Calculations on the third TS in the aqueous-phase cleavage of the Si-N bond of Si(OH)3-NHSiH3 (a cluster model of silicon nitride) by F⁻ ion (2 further explicit waters, etchant at 1 mol/L, associative path; at this point: H transfer) with ωB97M-V/SMD//B3LYP-D4 yield a Si(central)–N(leaving) Wiberg index of 0.34, an IAO net charge q(Si) of the central atom of 1.88 e and a leaving N atom charge (IAO) of -0.95 e.

With ωB97M-V/SMD//B3LYP-D4, we obtain for the sixth intermediate in the aqueous cleavage of the Si-N bond of Si(NH2)F2-N(SiH3)2 (a cluster model of silicon nitride) by water (helped by NH3) (3 further explicit waters, etchant at 1 mol/L, associative path; at this point: adduct) a Si(central)–N(leaving) Wiberg index of 0.43, an IAO net charge q(Si) of the central atom of 1.86 e and a leaving N atom charge (IAO) of -1.10 e.

Calculations on the fourth transition state (TS4) of HF attack on the Si-N bond of the SiCN model cluster SiF3-NHCH3 in water (3 further explicit waters, etchant at 1 mol/L, associative path; at this point: Si-N breaks and 3 H transfers) with ωB97M-V/SMD//B3LYP-D4 yield a Si(central)–N(leaving) Wiberg index of 0.10, an IAO net charge q(Si) of the central atom of 2.03 e and a leaving N atom charge (IAO) of -0.68 e.

With ωB97M-V/SMD//B3LYP-D4, we obtain for the fourth intermediate in the aqueous cleavage of the Si-N bond of Si(NHSiH3)F2-NHSiH3 (a cluster model of silicon nitride) by HF with HCl (3 further explicit waters, etchant at 1 mol/L, its parts already together, associative path; at this point: adduct) a Si(central)–N(leaving) Wiberg index of 0.47, an IAO net charge q(Si) of the central atom of 1.92 e, a leaving N atom charge (IAO) of -0.92 e and a Wiberg bond order (WBO) of the new silicon–oxygen bond of 0.45.

With ωB97M-V/SMD//B3LYP-D4, we obtain for the fourth transition state in the aqueous cleavage of the Si-N bond of Si(NH2)2(OH)-NHSiH3 (a cluster model of silicon nitride) by HF with acetic acid (3 further explicit waters, etchant at 1 mol/L, its parts already together, associative path; at this point: H transfer) a Si(central)–N(leaving) Wiberg index of 0.66, an IAO net charge q(Si) of the central atom of 1.80 e and a leaving N atom charge (IAO) of -1.19 e.